| crystal | space group | system | method | remark | result |
|---|---|---|---|---|---|
| BST 50/50 | Cm | +2% biaxial strain in the (001) plane, other dimensions held | rigid-ion Morse (force field) | doubtful | energy relative to the unstrained cell 10.75 meV/atom; mean in-plane stress, positive in tension 6.534 GPa |
| LuCu2Li | Fm-3m | - | vdW-DF-cx | - | density of states within about 0.2 eV of the Fermi level 0.673 states/eV per atom; mean Fermi velocity 5.435 10⁵ m/s; shear modulus (Hill average) 13.35 GPa; Young's modulus (Hill average) 37.88 GPa; elastic constant C11 91.97 GPa; elastic constant C12 70.52 GPa |
| PbSn4Se5 | I4/mmm | +2.25% uniaxial strain along [100], other dimensions held | PBEsol | - | energy relative to the unstrained cell 3.793 meV/atom; uniaxial stress, positive in tension 2.002 GPa |
| Sc2B3N5 | Fmm2 | on the lattice of Al2B3N5 | rev-vdW-DF2 | - | theoretical band gap 1.14 eV |